KLa₆O₉ (R-3m, #166) by r2SCAN => bulk modulus B 68 GPa
Mg₄Rh₇As₆ (Im-3m, #229) by r2SCAN => bulk modulus B 149 GPa